Calculated properties

- the gas-phase dissociative electron attachment e⁻ + ZrF(NMe2) → Zr(NMe2) + F⁻: r²SCAN-D4//ωB97X-D3(BJ) (remark: not checked against measurements; a ground state's spin is unsure) thermodynamic threshold (T = 0 K) 3.64 eV
- the gas-phase dissociative electron attachment e⁻ + AlMe3(thf) → AlMe2(thf)⁻ (as loosely held pieces) + CH3, thf: tetrahydrofuran: r²SCAN-D4//ωB97X-D3(BJ) (remark: not checked against measurements) thermodynamic threshold (T = 0 K) 3.25 eV
- the gas-phase dissociative electron attachment e⁻ + MoMeF → MoMe + F⁻: ωB97M-V//ωB97X-D3(BJ) (remark: not checked against measurements) thermodynamic threshold (T = 0 K) 1.89 eV
- gas-phase dissociative electron attachment e⁻ + GaH2Me → GaH2 + CH3⁻: CCSD(T)//ωB97X-D3(BJ) (remark: not checked against measurements) thermodynamic threshold (T = 0 K) 3.18 eV